## NbSi2 (P6222), B on Si's site
LAK + defect scattering theory results
remark: not checked against measurements
orientationally averaged specific residual resistivity (dilute limit): 5.17 μΩ cm per at.%

## MgAl2O4 spinel (Fd-3m), interstitial Cr
r²SCAN with HSE06 band edges results
remark: a lower state may be missing; less sure for a partly filled d or f shell; the host's gap may be too narrow
double donor level (+/2+) above Ev: 5.12 eV
double donor level (+/2+) below Ec: 2.07 eV
donor level (0/+) above Ev: 6.46 eV
donor level (0/+) below Ec: 0.72 eV

## the gas-phase reaction CH3N(CH3)CH2CHCH2 → HN(CH3)2 + CH2CCH2
rev-vdW-DF2//PBE0-D3(BJ) results
remark: not checked against measurements
ΔH_rxn at 298 K: 109.0 kJ/mol

## HfO2/SiO2 on Si(001) (model 2), O atom (bonded to 1 Si at 1.63 Å and 2 Hf at 2.19 to 2.21 Å; 0.1 Å into the amorphous HfO2 from the SiO2/HfO2 interface nearest the channel's upper face) in a stack
hybrid DFT (HSE06) results
remark: one small model of the interface
IAO-derived net atomic charge q(O) in the ground state: -0.86 e

## germanium-I, Si(Ge)–N(Ge) complex, spin state with total moment 1 μB for defect charge 0 and 0 μB for defect charge -1
hybrid DFT (HSE06) results
remark: the carrier changes its orbital on the way; from an extrapolated curve; such barriers missed their lab check, and real ones can be far lower
classical electron-capture energy barrier from the crossing of the configuration-coordinate curves, initial charge 0: 0.05 eV
classical h⁺ capture barrier (CCD curve crossing, q_initial = -1): 0.00 eV

## anatase titanium(IV) oxide (No. 141), Li(Ti)
DFT (r2SCAN) results
remark: the spin is unsure
unpaired-spin count for q = +2: 3
unpaired-spin count for q = +1: 2
unpaired-spin count for q = 0: 1
unpaired-spin count for q = -1: 0.0
unpaired-spin count for q = -3: 0.0

## cadmium(II) telluride (CdTe) (No. 216), fully relaxed (111)[1-10] shear deformation
DFT-PBEsol results
remark: the same calculation in r2SCAN missed its lab check
theoretical strength in shear τth (first local maximum of the Cauchy stress): 2.07 GPa

## amorphous HfO2 with 6.7 OH/nm², reaction O-H* + BuCHCH2 → O-(BuCHCH2·H)* (BuCHCH2 = 1-hexene), 1.19 nm² surface unit cell, gas-phase pressure of 10 Pa
transition-state theory on r²SCAN+rVV10 results
remark: this method missed its lab check on sticking probabilities; includes a surface proton's move; one patch of a glass that a learned potential made
log10 of the reverse rate constant in s⁻¹ at 250 °C: -0.7

## polar Pca2₁ phase of HfO2 with 3.12 cat.% Sc and 3.12 cat.% Ta, stress-free, single Hf30ScTaO64 special quasirandom structure, lowest-barrier path found without constraints for polarization reversal in 32 formula units
HSE06 on r²SCAN+rVV10 geometries results
calculated E_gap (at the transition state): 5.45 eV

## bare NiAl(110), C atom (bonded to 2 O and C) of intact adsorbed EtCOOH, coverage 1.08 per nm²
RPBE ΔSCF on r²SCAN+rVV10 geometries results
remark: not checked against measurements
C 1s binding energy shift relative to C bonded to 2 O and C in gas-phase propionic acid, after adding the work function of the adsorbate-free surface: -2.53 eV

## (0001) surface of β-Si3N4 bearing 6.0 NH2 and 6.0 NH per square nanometer, band of the rock of SiH3 bonded to N (the lower in wavenumber of 2 such; one mode per cell) at the reacting site after the step N-H* + SiH3(NiPr2) → N-SiH3* + HNiPr2, supercell cross-section 1.5 nm²
r²SCAN+rVV10 results
remark: such values missed their lab check in r2SCAN+rVV10; the product may have lower forms
ω_harm: 727 cm-1
vibrational wavenumber in the harmonic approximation with hydrogen exchanged for deuterium: 545 cm-1

## P-doped Σ7 (321)[-111] symmetric tilt grain boundary in fcc Rh, segregation site: most compressed Rh, boundary area per solute atom = 0.81 nm²
DFT (r2SCAN) results
remark: this method missed its lab check
impurity segregation energy with respect to the substitutional position in bulk Rh (negative = attractive): -0.18 eV